aqueous-phase Si–N bond cleavage by H2O in the silicon nitride model cluster Si(NH₂)₂(OH)-N(SiH₃)₂, microsolvated by 3 additional waters, in pure water, associative channel | ωB97M-V/SMD//B3LYP-D4 (remark: this method missed its lab check; probably overstates the barrier, as another protonated group would leave first; ωB97M-V's Si-N barriers are far below those from measured etch rates) | Gibbs free energy barrier at 25 °C (largest rise from the reactants or any preceding minimum, including off-path minima): 74.2 kJ/mol | log10 of the pseudo-first-order Eyring rate constant per bond in s⁻¹ at 25 °C in pure water: -0.2
clean GaN:Sc (101̄0) (one Sc on the closest like outermost-layer site not bonded to the site of interest), reaction NH3(g) → NH2* + H* (dissociative adsorption; NH2 goes to the Ga atom and H to the N atom) at two bonded surface atoms (bare Ga and bare N), 1.32 nm² surface cell | transition-state theory on HSE06-D3(BJ)//r2SCAN+rVV10 (remark: r2SCAN+rVV10 missed its lab check on barriers; the adsorbed state is at another site) | log10 k (s⁻¹) for barrier crossing from the adsorbed state, 700 °C: 9.1 | log10 k (s⁻¹) for barrier crossing from the adsorbed state, 900 °C: 9.9 | log10 k (s⁻¹) for barrier crossing from the adsorbed state, 1100 °C: 10.4
c-In₂O₃, oxygen monovacancy neighboring a hydrogen interstitial defect, net magnetization 0 μB (q = +3), 1 μB (q = +2) | DFT (r2SCAN) (remark: one charge is never the lowest (negative U); the pair isn't bound at some charges; the host also self-traps holes; such barriers missed their lab check, and real ones can be far lower) | hole capture barrier E_b (classical, CCD, initial charge state q = +2): 0.30 eV
native-oxide model for ruthenium consisting of a disordered RuO₂ layer on Ru(0001) with 3.8 OH per square nanometre, tricarbonyl(trimethylenemethane)ruthenium adsorbed on a full inhibitor layer of (dimethylamino)trimethylsilane (bound by SiMe3(NMe2) + H* → SiC3H9* + C2H7N; 2.5 per nm²), less one molecule per cell,, 1.57 nm² supercell | rev-vdW-DF2//r2SCAN+rVV10 (remark: not checked against measurements; its electronic state is in doubt; one patch of a glass that a learned potential made) | energy of molecular adsorption, with negative values meaning bound: -0.18 eV
wurtzite Al0.67Sc0.33N with Ga on 25% of the cation sites, stress-free, one quasi-random Al20Sc16Ga12N48 cell | DFT (r2SCAN) | lattice constant a: 3.277 Å | c: 5.095 Å
polar o-phase of ZrO₂ (Pca2₁), stress-free, uniform polarization reversal with the polar and spacer layers swapping roles | r2SCAN+rVV10 (remark: the band's highest image may be no saddle; another path to the same state is lower) | transition-state cell volume normalized per cation site: 36.85 Å^3 | calculated energy gap (at the transition state): 5.06 eV
wurtzite GaN (P6₃mc), germanium-for-gallium substitution, charge state +1 | DFT (r2SCAN) (remark: such values missed their lab check) | initial-state N 1s BE shift vs. the perfect crystal (avg. of 4 atoms, 1.9 Å from defect center): 0.96 eV
NH on hydroxylated α-Al₂O₃(0001) with 15.3 bridging OH per nm², coverage 0.73 × 10¹⁴ cm⁻², molecular state | r2SCAN+rVV10 (remark: not checked against measurements; at best metastable, as a reacted form is lower in r2SCAN+rVV10) | E_ads (negative for stable adsorption): -0.49 eV
zinc-blende Si₀.₅Ge₀.₅, Heᵢ diffusion, an ordered alloy, path: the lowest for long-range travel, charge 0 | DFT (r2SCAN) (remark: a rival form or path lies close; not checked against measurements) | lowest principal value of the migration dipole tensor, P_saddle − ⟨P_ground⟩ with the ground state averaged over its orientations (positive when it dilates the lattice): -2.5 eV | second-largest eigenvalue of the migration dipole tensor P_sad − ⟨P_gs⟩, ground state averaged over its orientations, positive sign for dilation: 3.2 eV | largest principal value of the saddle-point elastic dipole tensor relative to the orientationally averaged ground-state dipole tensor (positive for lattice expansion): 3.2 eV
gaseous Mo(OHCH2O)(OH)F2 | ωB97M-V//ωB97X-D3(BJ) (remark: the singlet is spin-contaminated, so the true gap may be twice this) | singlet–triplet gap (E_S − E_T): 34.3 kJ/mol
Ir (Fm-3m), Cu migration by the vacancy mechanism, on Ir's site, paired with a vacancy of Ir | DFT (r2SCAN) | q_Bader(Cu) at the transition state: 0.34 e | local magnetic moment on Cu in the transition state: 0.0 μ_B | relaxation volume ΔV_rel at the transition state: -4.5 Å^3 | shortest Cu-Ir interatomic distance at the saddle point: 2.42 Å
gas-phase dissociative ionization e⁻ + CF2=CFCH=CH2 → CH2CHCFCF + F⁺ + 2 e⁻, parent molecule: 1,1,2-trifluoro-1,3-butadiene | PBE0-D3(BJ)//ωB97X-D3(BJ) | thermochemical threshold at 0 K: 22.84 eV
MoBr₂ on B/Mo(110) at an B precoverage of 23.2 atoms/nm², surface cell area 1.12 nm² | rev-vdW-DF2 (remark: this method missed its lab check on clean surfaces) | energy of formation from Mo(s), HBr(g) and H₂(g): -3.76 eV | shift in adsorption energy vs. the clean surface (positive if weaker): -0.54 eV
thermal ALD of RhAl on Al/Rh-terminated RhAl(110) from Rh(acac)(CO)2, then Al(C2H5)3, doses: 10 Pa for 2 s then 100 Pa for 10 s, with 5 s purges, acac: acetylacetonate | a mean-field microkinetic model on optB88-vdW//rev-vdW-DF2 (worse than guessing on published processes) (remark: this model missed its lab check; the model has no sink for the precursor's carbon, so any that stays limits growth; saturation is unsure, as dense layers rebuild the surface; no growth of RhAl, with solid C favoured; that may be false, as this functional puts deposition too far uphill) | net number of Al atoms deposited per unit area per cycle at 100 °C: 0.00 atoms/nm² | net number of Rh atoms deposited per unit area per cycle at 100 °C: 0.00 atoms/nm²
interstitial H in amorphous In-Ga-Zn oxide (In:Ga:Zn = 2:1:1) | HSE06 (relaxed in HSE06) (remark: a learned potential made the glass; not checked against measurements; in r2SCAN it would probably ionise first at some sites) | SD over sites of the lowest one-hop barrier, H moving among the metal atoms, q = -1: 0.29 eV
bare (111) face of copper, full inhibitor layer of diethyl sulfide (bound by Et2S → C4H9S* + ½ H2), lateral cell area 1.48 nm², 2.7 molecules per square nanometre | rev-vdW-DF2//r2SCAN+rVV10 (remark: r2SCAN+rVV10 missed its lab check on layers' densities and losses; the full layer is unfavourable at 200 °C and 100 Pa) | average reaction energy per molecule: -0.01 eV | reaction energy of putting back the most weakly held molecule: 0.07 eV
adsorbate-free Ru (0001) facet, O atom (in CH2O; bonded to C, and to 2 Ru of the surface) of the adsorbed product of the step OMe* → H2C=O* + H* (earlier: OMe is adsorbed alone), coverage = 0.99/nm2 | RPBE ΔSCF on r2SCAN+rVV10 geometries (remark: the product may have lower forms) | binding energy of the O 1s photoemission line (zero at the Fermi level, calibrated using one measured line): 530.70 eV
gas-phase reaction AlBr → Al + Br | rev-vdW-DF2//PBE0-D3(BJ) (remark: not checked against measurements) | enthalpy change for the reaction at 298 K: 433.7 kJ/mol
decomposition of chemisorbed or physisorbed SiCl₃F to surface-bound SiCl₂F and Cl on Co/Si-terminated CoSi(100) | optB88-vdW//rev-vdW-DF2 (remark: the same calculation in rev-vdW-DF2 missed its lab check; DFT didn't follow the whole path) | activation energy (E_a) relative to the adsorbed reactant state: 0.36 eV | apparent activation barrier, referenced to the gas-phase reactant: -0.31 eV
one Nb atom on free-standing monolayer 1H-MoS2 with O in place of one S of the upper face | HSE06+rVV10 on r2SCAN+rVV10 geometries (remark: the same calculation in r2SCAN+rVV10 missed its lab check; a lower state that displaces an atom of the sheet isn't counted) | binding energy at the global-minimum site with respect to the free atom, positive if bound: 3.52 eV | relative energy of the deepest site (zero: adatom on pristine sheet): -0.84 eV
neutral Mn atom interacting with a neutral Cd atom in vacuum, most stable electronic state found, E = 0 for the dissociated atoms | scalar-relativistic PBE0 (remark: not checked against measurements) | interatomic potential at 0.7 Å: 581.6 eV | interatomic potential at 0.8 Å: 346.2 eV | interatomic potential at 0.9 Å: 217.3 eV | interatomic potential at 1 Å: 141.8 eV | interatomic potential at 1.1 Å: 94.91 eV | interatomic potential at 1.2 Å: 64.22 eV
ZrNiP2 (P4/nmm), r2SCAN structure | r2SCAN with spin–orbit coupling + Boltzmann transport with a constant relaxation time (remark: the same calculation in r2SCAN missed its lab check on Hall coefficients for a constant mean free path; a component's sign depends on the scattering that is assumed; so anisotropic that a polycrystal's value can lie far from the mean) | normal Hall coefficient at 295 K (low field along a, negative for n-type conduction): -3.73 ×10⁻¹⁰ m³/C | ordinary part of the weak-field Hall coefficient at 295 K for H//c (R_H < 0 if electron-like): -3.56 ×10⁻¹⁰ m³/C | ordinary ⟨R_H⟩ (295 K, B → 0, orientation average): -3.68 ×10⁻¹⁰ m³/C
amorphous In-Ga-Zn-O (In:Ga:Zn = 5:1:6), Zn atom (bonded to 4 O; 2.41 Å from the defect) at an O vacancy (charge +2; the missing O was bonded to 1 In, 1 Ga and 1 Zn; nearest metals Zn at 2.4 Å, Ga at 2.7 Å, In at 2.8 Å, Zn at 3.2 Å and Zn at 3.3 Å) | LAK on r2SCAN geometries (remark: such values missed their lab check; a learned potential made the glass) | ⁶⁷Zn quadrupolar coupling constant C_Q: -24.3 MHz
diamond cubic Si, substitutional zinc dopant neighboring a substitutional zinc dopant, Q = 0, S = 1, symmetry ≈ D3d | DD-PBE0 on HSE06 geometries (remark: the ground state is unsure; probably depends on the cell's size) | N↑ − N↓ summed over all Si atoms: 1.79 electrons | N↑ − N↓ summed over all Zn atoms: 0.20 electrons